DFT results

Compound, System, Method, Remark, Si 2p core-level shift relative to the mean binding energy inside defect-free Si [eV]
SiO₂/Si(001) (model 3), "Si atom (bonded to 2 O at 1.65 Å, 1 B at 1.98 Å and 1 Si at 2.41 Å; bonded to the added B; 0.5 Å into the amorphous SiO2 from the interface) at a Si dangling bond (backed by three Si, a centre of the Pb family) with B in place of the Si (charge 0; 1.2 Å into the Si from the interface) in a stack", HSE06 ΔSCF, atoms' shifts narrowly missed their lab check; one small model of the interface; the frozen core made Si's shifts 12% too large in test molecules; includes this model's interface dipole, 1.80